Calculations on a neutral Cu vacancy in CuFeS2 in I-42d (Cu-rich) with DFT (r2SCAN) yield a formation energy of 1.18 eV.
With DFT (r2SCAN), we obtain for a neutral vacant Mg site in trigonal Ag3As6La3LiMg2 in P31m, #157 (Mg-rich conditions) a formation energy of 3.44 eV.